DFT results

With r²SCAN, we obtain for an O atom (bonded to 2 In, 1 Ga and 1 Zn; 2.75 Å from the defect) at interstitial H (charge -1; as H on metal; nearest metals Zn at 1.6 Å, Ga at 2.4 Å, Ga at 2.6 Å, Zn at 3.3 Å and Zn at 3.4 Å) in amorphous InGaZnO₄ cooled from the melt at 270 K/ps (remark: such values missed their lab check; a learned potential made the glass; usually not the lowest form at this charge; includes a lasting rearrangement of the glass) a ¹⁷O quadrupolar coupling constant C_Q of -1.35 MHz and a ηQ of 0.21.
With r2SCAN ΔSCF on r2SCAN+rVV10 geometries, we obtain for a Si atom (in C3H9O3Si; bonded to 3 O, and to O of the surface) of the adsorbed product of the step O-H* + SiPh(OMe)3 → O-Si(OMe)3* + C6H6 on SiO₂ (amorphous, 4.1 surface OH per nm²) (surface coverage 0.69 nm⁻²) (remark: not checked against measurements; one small patch, and a learned potential made the glass; the surface is metastable, as it has a lower form; the product may have lower forms) a core-level Si 2p3/2 binding-energy shift (relative to Si bonded to 3 O and C in gaseous SiPh(OMe)3) of 1.14 eV, an initial-state part of the Si 2p3/2 shift (relative to Si bonded to 3 O and C in gaseous SiPh(OMe)3) of 1.41 eV and a final-state (screening) part of the Si 2p3/2 shift (relative to Si bonded to 3 O and C in gaseous SiPh(OMe)3) of -0.27 eV.
Calculations on a Zn atom (bonded to 5 O; to 4 O without the defect; 2.00 Å from the defect) at an O vacancy (charge +2; the missing O was bonded to 1 In and 3 Zn; nearest metals Zn at 2.0 Å, Zn at 2.0 Å, Zn at 2.3 Å, In at 2.7 Å and In at 3.3 Å) in amorphous indium zinc oxide with an atomic In:Zn ratio of 2:1 with HSE06 on r2SCAN geometries (remark: such values missed their lab check; a learned potential made the glass) yield a ⁶⁷Zn quadrupolar coupling constant C_Q of -15.6 MHz.
Calculations on an interstitial Au atom (Auᵢ) in 4H-SiC in P6₃mc (at the global minimum of its migration energy profile) with r²SCAN (remark: a rival form or path lies close; not checked against measurements) yield a minimum eigenvalue of the elastic dipole tensor P(q = +1), electron chemical potential at the VBM (positive for a defect that expands the host) of 21.7 eV, a middle of the three eigenvalues of the elastic dipole P, charge state q = +1, Fermi level pinned at the VBM, P > 0 for expansion of 30.4 eV and a most positive principal value of the elastic dipole tensor for charge state +1, Fermi level pinned at the VBM (positive for an expansive defect) of 40.4 eV.
With r2SCAN-D4//ωB97X-D3(BJ), we obtain for the gas-phase DEA channel SiH(SiH₃)₂ + e⁻ → SiH₃SiH + SiH₃⁻ (remark: not checked against measurements) a 0 K thermochemical threshold energy of 1.49 eV.
With DFT-LDA, we obtain for wurtzite Al0.67Sc0.33N with Gd on 8.33% of the cation sites (stress-free, one quasi-random Al28Sc16Gd4N48 cell, single domain) (remark: not checked against measurements) an elastic stiffness C11 of 272 GPa, an elastic stiffness C12 of 154 GPa, an elastic stiffness C13 of 138 GPa, an elastic stiffness C33 of 184 GPa and an elastic stiffness C44 of 92 GPa.
With transition-state theory on optB88-vdW//r2SCAN+rVV10, we obtain for the reaction [C6H6N]* + MoCl5 → Cl* + [C6H6N]MoCl4 at a full inhibitor layer of aniline (bound by aniline + OH* → C6H6N* + H2O; 4.2 per nm²), less one molecule per cell, on a-HfO₂ with an OH site density of 6.7 sites/nm² (10 Pa gas pressure, 1.19 nm² cell) (remark: not checked against measurements; one patch of a glass that a learned potential made; with estimated vibrations) a log k (base 10, k in s⁻¹) for the surface reaction from the adsorbed state at 400 °C of 7.7.
With r2SCAN+rVV10, we obtain for iPrOH adsorbed on bare RuAl(110) (molecular adsorbate, areal density 1.00 nm⁻²) a shortest interfacial O-Ru bond, adsorbate O to substrate Ru of 2.26 Å, a largest C-O bond length change, adsorbed minus free molecule of 0.024 Å and a largest C-H bond length change, adsorbed minus free molecule of 0.018 Å.
With r²SCAN, we obtain for a Ga atom (bonded to 4 O; to 5 O without the defect; 3.90 Å from the defect) at an O vacancy (charge +2; the missing O was bonded to 3 Ga; nearest metals Ga at 1.9 Å, Ga at 2.0 Å, Ga at 2.1 Å, Ga at 2.7 Å and Ga at 2.9 Å) in amorphous Ga₂O₃ (remark: not checked against measurements; a learned potential made the glass; without the cell's charged background, about 0.2 eV higher per unit of positive charge; with the core hole its sign may differ) an initial-state gallium 1s core-electron binding energy minus its mean value in the film without defects of 0.10 eV and an initial-state gallium 1s core-electron binding energy minus that of the same atom without the defect of 0.22 eV.
Calculations on a Ga atom (bonded to 4 O at 1.79 to 1.88 Å) (the higher in coupling of 2 such) in amorphous In-Ga-Zn oxide (In:Ga:Zn = 2:3:1) (defect-free, quenched sample 2) with HSE06 on r2SCAN geometries (remark: such values missed their lab check; a learned potential made the glass) yield a C_Q(⁷¹Ga) of -23.5 MHz.
With DD-PBE0, we obtain for a substitutional fluorine impurity (F_O) in an amorphous oxide of In and Zn in the atomic ratio 5:1 (on a fourfold-coordinated O site with Zn (1.97, 2.01 Å) and In (2.16, 2.18 Å) neighbors in the defect-free host) (remark: a learned potential made the glass; not checked against measurements; one site in one model) a trap depth Ec − Et (+1/-1) of -1.02 eV.
Calculations on FE Hf₀.₅Zr₀.₅O₂(111) (Pca2_1) between (111)-oriented iridium plates with no voltage across them (4 cation layers thick, ordered alloy, fcc Ir strained to match the film, abrupt interfaces, single domain, polarization relative to cubic fluorite) with r2SCAN+rVV10 (remark: not checked against measurements; rough, as the film has no bulk-like middle) yield a zero-field out-of-plane polarisation of the structure at the film centre, referenced to the cubic fluorite phase of 34.6 μC/cm2 and a relative change in out-of-plane lattice spacing from bulk to film center at the same in-plane lattice of 0.2 %.